Calculated properties

Pb2SiN2Cl2 (C2/m) by hybrid DFT (HSE06) → calculated minimum direct band gap 3.512 eV